[optB88-vdW] 1T-HfSe2 in P-3m1, #164, under an applied pressure of 1 GPa (remark: without LO-TO splitting): top zone-centre optical mode = 224 cm^-1